{"formula": "Fr₅HF₄", "sg": "I4/m, no. 87", "case": "(001) surface, film thickness 12.3 Å", "xc": "r²SCAN", "ionization energy [eV]": 3.33}
{"formula": "V3Cr", "sg": "P4/mmm", "case": "Mn substituting for Cr, 1 in 8", "xc": "HSE06", "density of states within about 0.4 eV of the Fermi level [states/eV per atom]": 0.956}
{"formula": "V2MoS6", "sg": "C2/m", "xc": "HSE06+D3(BJ)", "remark": "doubtful: it includes the strain energy of another functional's geometry", "formation energy [eV/atom]": -0.95}
{"formula": "K₂HgSnTe₄ (potassium mercury tin telluride)", "sg": "I-42m, no. 121", "xc": "PBEsol", "shear modulus (Hill average) [GPa]": 9.60, "Young's modulus (Hill average) [GPa]": 24.61, "elastic constant C11 [GPa]": 31.35, "elastic constant C12 [GPa]": 13.42, "elastic constant C13 [GPa]": 9.16, "elastic constant C33 [GPa]": 43.88}
{"formula": "W3CoB3", "sg": "Cmcm", "case": "neutral B interstitial, 42-atom cell", "xc": "r2SCAN+rVV10", "density of states within about 0.4 eV of the Fermi level [states/eV per atom]": 0.365}
{"formula": "Mg₄AgGa₅ intermetallic", "sg": "P4/mmm, no. 123", "case": "(110) surface, film thickness 8.4 Å", "xc": "HSE06", "work function [eV]": 3.94}
{"formula": "Ga8Al3", "sg": "C2/m", "case": "neutral Ga interstitial, 44-atom cell", "xc": "PBEsol", "density of states within about 0.4 eV of the Fermi level [states/eV per atom]": 0.395}
{"formula": "YSbS₃", "sg": "P2₁/m, no. 11", "case": "(010) surface, film thickness 8.1 Å", "xc": "vdW-DF3-opt1", "ionization energy [eV]": 5.67}
{"formula": "La2AuGe", "case": "(110) film, about 10 Å thick (on the ordered crystal's own axes), with Lu for the outermost La", "xc": "PBEsol", "mean distance to the nearest neighbour [Å]": 2.971, "height between the outermost atoms [Å]": 7.479, "distance from a replaced site to the nearest atom of the rest of the film [Å]": 2.799}
{"formula": "MgCu₂SiSe₄", "sg": "I-42m, no. 121", "case": "(100) surface, film thickness 11.3 Å", "xc": "r²SCAN", "surface energy [J/m2]": 0.78}
{"formula": "padmaite (PdBiSe)", "xc": "SCAN", "density of states within about 0.4 eV of the Fermi level [states/eV per atom]": 0.405}
{"formula": "ZrAgCu", "sg": "P-6m2", "case": "neutral Zr-on-Ag antisite, 36-atom cell, from the pure elements", "xc": "PET-OMat-S (machine-learned potential)", "formation energy [eV]": 0.96}
{"formula": "ZrPtSe₂Te₂", "sg": "P-3m1, no. 164", "case": "neutral Se vacancy (V_{Se}), 24-atom simulation cell, with respect to the elemental phases", "xc": "HSE06+D3(BJ)", "remark": "doubtful: it includes the strain energy of another functional's geometry", "formation energy [eV]": 4.06}
{"formula": "Nb₂CuSi₂ (niobium copper silicide)", "sg": "Immm, no. 71", "case": "(100) surface, film thickness 5.5 Å", "xc": "r2SCAN+SOC", "surface energy [J/m2]": 2.61}
{"formula": "Ta5W2", "sg": "R-3m", "case": "(0001) surface, 19.5 Å film", "xc": "r2SCAN+rVV10", "surface energy [J/m2]": 3.77}
{"formula": "CsTlCu₂Cl₄ (cesium thallium copper chloride)", "sg": "I222, no. 23", "xc": "r²SCAN", "volume [Å³/atom]": 30.7}
{"formula": "K₂Li₃Br₅ (potassium lithium bromide)", "sg": "C2/m, no. 12", "xc": "PBEsol+D3(BJ)", "calculated widest gap near the Fermi level [eV]": 4.428, "calculated gap between filled and empty levels [eV]": 4.428}
{"formula": "SrCaF₂ (strontium calcium fluoride)", "sg": "R-3m, no. 166", "case": "(11-20) surface, film thickness 12.3 Å", "xc": "r²SCAN", "work function [eV]": 2.36}
{"formula": "HfTi₃O₈ (hafnium titanium oxide)", "sg": "Immm, no. 71", "xc": "PBEsol", "calculated widest gap near the Fermi level [eV]": 2.014, "calculated gap between filled and empty levels [eV]": 2.014}
{"formula": "CoRhF₆ (cobalt rhodium fluoride)", "sg": "R-3, no. 148", "case": "(11-20) surface, film thickness 9.9 Å", "xc": "HSE06", "remark": "doubtful: it includes the strain energy of another functional's geometry", "surface energy [J/m2]": 0.28}
{"formula": "Cs₂WO₂F₄", "sg": "C2/m, no. 12", "case": "(010) surface, film thickness 9.2 Å", "xc": "HSE06", "surface energy [J/m2]": 0.18}
{"formula": "MgCoAs", "sg": "Pnma", "xc": "MACE-MPA-0 (machine-learned potential)", "volume [Å³/atom]": 14.9}
{"formula": "copper sulfate", "sg": "P2₁/m, no. 11", "xc": "rVV10", "remark": "not the ground state; doubtful", "mean electron effective mass [m_e]": 4.54}
{"formula": "SnGe₂Te₃", "sg": "P2₁/m, no. 11", "xc": "PBEsol", "volume [Å³/atom]": 28.5}